Computed values

According to DFT (r2SCAN), cubic Fe3VScLu in P2_13, no. 198 has a net magnetic moment μ of 0.50 Bohr magnetons per atom. At the DFT (r2SCAN) level, Mo9Si in C2/m shows a net magnetic moment μ of 0.00 Bohr magnetons per atom. At the r²SCAN+rVV10 level, GaMoTe2 in P-1 shows a net magnetic moment μ of 0.00 Bohr magnetons per atom. According to DFT (r2SCAN), orthorhombic LiC10 in Cmmm, no. 65 has a net magnetic moment μ of 0.00 Bohr magnetons per atom. According to r²SCAN+rVV10, trigonal CuS (copper(II) sulfide) in P-3m1, no. 164 has a net magnetic moment μ of 0.00 Bohr magnetons per atom. At the DFT (r2SCAN) level, BaCoTe3 in P4mm shows a net magnetic moment μ of 0.00 Bohr magnetons per atom. According to r²SCAN+U, monoclinic MnYSr2O5 in C2/m, no. 12 has a net magnetic moment μ of 0.00 Bohr magnetons per atom. According to r²SCAN+rVV10, rhombohedral SrGe4 in R-3m, no. 166 has a net magnetic moment μ of 0.00 Bohr magnetons per atom. At the r²SCAN+U level, rhombohedral Ni3CuNaO8 in R-3m, no. 166 shows a net magnetic moment μ of 0.00 Bohr magnetons per atom. According to hybrid DFT (HSE06), olivine lithium nickel phosphate has a net magnetic moment μ of 0.00 Bohr magnetons per atom. According to DFT (r2SCAN), tetragonal CrMgSi in P4/nmm, no. 129 has a net magnetic moment μ of 0.00 Bohr magnetons per atom. According to DFT (r2SCAN), monoclinic HfCoYN3 in C2/m, no. 12 has a net magnetic moment μ of 0.50 Bohr magnetons per atom. According to r²SCAN+rVV10, YPtTiTe5 in C2/m (remark: the magnetic order is undecided) has a net magnetic moment μ of 0.00 Bohr magnetons per atom. According to DFT (r2SCAN), orthorhombic HfGe3 in Cmcm, no. 63 has a net magnetic moment μ of 0.00 Bohr magnetons per atom. At the r²SCAN+U+rVV10 level, rhombohedral MnRb4Cl6 in R-3c, no. 167 (remark: the magnetic order is undecided) shows a net magnetic moment μ of 0.00 Bohr magnetons per atom. At the DFT (r2SCAN) level, orthorhombic Hf3B in Pmn2_1, no. 31 shows a net magnetic moment μ of 0.00 Bohr magnetons per atom. At the DFT (r2SCAN) level, tetragonal GaNi3Mn4 in P4/mmm, no. 123 shows a net magnetic moment μ of 2.22 Bohr magnetons per atom. At the DFT (r2SCAN) level, full-Heusler VFe2Ge shows a net magnetic moment μ of 0.00 Bohr magnetons per atom. At the DFT (r2SCAN) level, monoclinic Rh2PaY2 in C2/c, no. 15 (remark: the magnetic order is undecided) shows a net magnetic moment μ of 0.05 Bohr magnetons per atom. According to DFT (r2SCAN), orthorhombic OsLa3O7 in Cmcm, no. 63 has a net magnetic moment μ of 0.00 Bohr magnetons per atom. At the DFT (r2SCAN) level, BaSr2MoSe6 in I41/acd shows a net magnetic moment μ of 0.00 Bohr magnetons per atom. According to r²SCAN+U, hexagonal TiCrCuO4 in P6_3, no. 173 (remark: the magnetic order is undecided) has a net magnetic moment μ of 0.00 Bohr magnetons per atom. According to DFT (r2SCAN), Ba3Nb5O15 in P4/mbm has a net magnetic moment μ of 0.00 Bohr magnetons per atom. According to r²SCAN+rVV10, triclinic InAu2YSe5 in P1, no. 1 has a net magnetic moment μ of 0.00 Bohr magnetons per atom.